Cs2Te3 in Cmc2_1; r²SCAN; ρ_calc: 4.58 g/cm³; energy above the lowest-energy combination of other phases: -25 meV per atom; E_coh: 2.56 eV/atom